DFT results

crystal, symmetry, case, experimental value, method, theoretical band gap [eV]
Cu3Ca(11-20) slab, "R-3m, rhombohedral", d_slab = 8.2 Å, -, r2SCAN, 0.00
CuRbF3, -, "thin (100)-oriented layer, roughly 12 angstroms thick", -, LDA, 0.00
WMnB4, "P21/m, monoclinic", -, -, LDA, 0.00
Zn2BeTe3(100) slab, "Imm2, orthorhombic", d_slab = 8.4 Å, -, HSE06, 2.84
Ag2Mg4Sr(001) slab, "P42/mnm, tetragonal", d_slab = 9.1 Å, -, vdW-DF-C09, 0.00
CuAsSe(100) slab, "Pnma, orthorhombic", d_slab = 17.4 Å, -, r2SCAN, 0.00
gray As, -, "atomically thin sheet, 3-layer", bulk As (amorphous): band gap 1.18 eV (300 K), HSEsol, 0.00
Ni5Pt3(110) slab, "P4/mmm, tetragonal", d_slab = 9.4 Å, -, PBEsol, 0.00